{"compound": "NbVC(010) surface", "space_group": "C2/m, monoclinic", "system": "slab thickness = 4.5 Å", "method": "GGA-PBEsol", "density of states within about 0.2 eV of the Fermi level [states/eV per atom]": 0.766}